Computed values

We ran DD-PBE0 on HSE06 geometries on Cd on Ga's site next to interstitial Li in wurtzite GaN (P63mc) (charge +1, spin 1/2, about Cs symmetry, nucleus: Ga with 4 N at 1.94 to 1.95 Å, 3.49 Å from the atom with the most spin) (remark: the isotropic part lacks core polarization) and found that its isotropic hyperfine parameter a(⁶⁹Ga) is -21.5 MHz and its axial hyperfine coupling constant b of ⁶⁹Ga (with A∥ = a + 2b) is 0.50 MHz.

We ran DD-PBE0 on HSE06 geometries on Mg on Ga's site next to Mg on Ga's site in beta-Ga2O3 (C2/m) (charge 0, spin 1, on the Ga site with 4 O at a mean 1.84 Å and the Ga site with 6 O at a mean 2.00 Å, about C1 symmetry, nucleus: Ga with 4 O at 1.81 to 1.90 Å, 4.82 Å from the atom with the most spin) (remark: the isotropic part lacks core polarization) and found that its isotropic hyperfine parameter a(⁶⁹Ga) is -32.7 MHz and its axial hyperfine coupling constant b of ⁶⁹Ga (with A∥ = a + 2b) is 0.44 MHz.

When a vacancy–Cd defect pair (V<sub>P</sub>–Cd<sub>Ga</sub>) in 3C-gallium phosphide (charge +1, spin 1/2, about Cs symmetry, nucleus: Ga with 3 P at 2.32 Å, with the most spin, mean of 2 alike) is calculated with DD-PBE0 on HSE06 geometries (remark: this charge is never the stable one; the isotropic part lacks core polarization), the isotropic hyperfine parameter a(⁶⁹Ga) is 79.2 MHz and the axial hyperfine coupling constant b of ⁶⁹Ga (with A∥ = a + 2b) is 33.1 MHz.

When interstitial Co in zinc-blende GaAs (F-43m) (charge +1, spin 1, about Td symmetry, nucleus: Ga with 4 As at 2.45 to 2.46 Å, 8.39 Å from the atom with the most spin, mean of 24 alike) is calculated with r²SCAN on HSE06 geometries (remark: the isotropic part lacks core polarization; in a test radical the isotropic part was over 25% off the all-electron value), the isotropic hyperfine parameter a(⁶⁹Ga) is 1.28 MHz and the axial hyperfine coupling constant b of ⁶⁹Ga (with A∥ = a + 2b) is 0.10 MHz.